Crystal  Space group  Functional  Shortest Pb nearest-neighbour distance [Å]  Longest Pb bond length in the first coordination shell [Å]
PbCO2Cl  C2/m  DFT (r2SCAN)  2.505  2.736
Sr2CaPbTe4  P2/m  DFT (r2SCAN)  3.275  3.276